DFT results

compound  space group  case  functional  remark  result
moissanite-6H (SiC)  -  under biaxial strain of +2% in the (11-20) plane  PBEsol  -  strain-induced change in total energy 13.78 meV per atom; avg. in-plane stress (+ = tension) 10.39 GPa
trigonal HgZn3STe3  P3m1  under biaxial strain of +0.8% in the (10-10) plane  MACE-MPA-0 (machine-learned potential)  -  strain-induced change in total energy 0.817 meV per atom; avg. in-plane stress (+ = tension) 0.561 GPa
InTaO4  Cmmm  +4.5% biaxial strain in the (001) plane  AM05  -  strain-induced change in total energy 44.17 meV per atom; avg. in-plane stress (+ = tension) 12.05 GPa
ZrSi2C3  Imm2  -3.6% biaxial strain in the (100) plane  r2SCAN  -  strain-induced change in total energy 48.80 meV per atom; avg. in-plane stress (+ = tension) -18.48 GPa
tetragonal LaAgOSe  P4/nmm  [001] axis strained uniaxially by -2%  r2SCAN  -  strain-induced change in total energy 1.550 meV per atom; σ (uniaxial, tension positive) -1.226 GPa
trigonal ordered Ga0.875Al0.125S  P3m1  [11-20] axis strained uniaxially by -0.5%  PET-MAD-S 1.6+D3(BJ) (machine-learned potential)  -  strain-induced change in total energy 0.159 meV per atom; σ (uniaxial, tension positive) -0.516 GPa
MgO2  Pa-3  -1% biaxial strain in the (001) plane  PET-OMat-S (machine-learned potential)  -  strain-induced change in total energy 1.446 meV per atom; avg. in-plane stress (+ = tension) -2.378 GPa
Cr3Si-type Mo3Sn  -  under biaxial strain of -2% in the (001) plane  CHGNet 0.3.0 (machine-learned potential)  -  strain-induced change in total energy 10.62 meV per atom; avg. in-plane stress (+ = tension) -5.017 GPa
tetragonal Ga2Te3  I41md  under biaxial strain of +1.5% in the (001) plane  rev-vdW-DF2  -  strain-induced change in total energy 2.679 meV per atom; avg. in-plane stress (+ = tension) 0.812 GPa
c-Hf3N4  -  [110] axis strained uniaxially by +3%  r2SCAN  -  strain-induced change in total energy 6.508 meV per atom; σ (uniaxial, tension positive) 5.446 GPa
Al  -  [111] axis strained uniaxially by -3.6%  OFR2  doubtful: the k-mesh, or the interpolation on it, may be too coarse  strain-induced change in total energy 11.33 meV per atom; σ (uniaxial, tension positive) -6.350 GPa
Ca5B3O9F  Cm  -1.5% uniaxial strain along [010]  r2SCAN  -  strain-induced change in total energy 1.155 meV per atom; σ (uniaxial, tension positive) -1.955 GPa
Na2CdSTe  P3m1  +1.12% shear strain between [1-100] and [0001]  SOGGA  -  strain-induced change in total energy 0.153 meV per atom; shear stress 0.181 GPa
D019 Fe3Ga  -  +1.6% equibiaxial strain in (10-10), other strain components zero  HSE06  doubtful  strain-induced change in total energy 5.702 meV per atom; avg. in-plane stress (+ = tension) 4.139 GPa
monoclinic Ag2HgGeS3Te  Cm  +3% equibiaxial strain in (001), other strain components zero  r2SCAN  -  strain-induced change in total energy 13.09 meV per atom; avg. in-plane stress (+ = tension) 2.645 GPa
tetragonal HfS  I41md  -3% equibiaxial strain in (001), other strain components zero  HISS  -  strain-induced change in total energy 43.45 meV per atom; avg. in-plane stress (+ = tension) -14.70 GPa
orthorhombic TiGeO4  Cmmm  uniaxial [001] strain of +1.5%, laterally clamped  r2SCAN  -  strain-induced change in total energy 3.350 meV per atom; σ (uniaxial, tension positive) 7.711 GPa
β-V2O5  -  under biaxial strain of +2.4% in the (001) plane  PET-OMAD-S+D3(BJ) (machine-learned potential)  -  strain-induced change in total energy 9.797 meV per atom; avg. in-plane stress (+ = tension) 5.708 GPa
trigonal Cs3F2Br  P-3m1  under biaxial strain of -1.5% in the (10-10) plane  PET-OMat-S (machine-learned potential)  -  strain-induced change in total energy 1.353 meV per atom; avg. in-plane stress (+ = tension) -0.394 GPa
trigonal Al3B3As4Sb2  P3m1  under biaxial strain of +1.5% in the (0001) plane  AM05  doubtful: the k-mesh, or the interpolation on it, may be too coarse  strain-induced change in total energy 2.869 meV per atom; avg. in-plane stress (+ = tension) 1.829 GPa
tetragonal AgMn2InTe4  I-42m  under biaxial strain of -0.75% in the (001) plane  MACE-MPA-0+D3(BJ) (machine-learned potential)  -  strain-induced change in total energy 0.372 meV per atom; avg. in-plane stress (+ = tension) -0.255 GPa
orthorhombic InAl2B2N5  Imm2  [001] axis strained uniaxially by +3%  r2SCAN  -  strain-induced change in total energy 9.363 meV per atom; σ (uniaxial, tension positive) 11.13 GPa
tetragonal ordered Mg0.5Cd0.5Se  P-4m2  under biaxial strain of -1.2% in the (001) plane  r2SCAN  -  strain-induced change in total energy 1.213 meV per atom; avg. in-plane stress (+ = tension) -0.554 GPa
rhombohedral BeCdZn2S4  R3m  under biaxial strain of -1.5% in the (0001) plane  MACE-MPA-0 (machine-learned potential)  -  strain-induced change in total energy 3.753 meV per atom; avg. in-plane stress (+ = tension) -2.033 GPa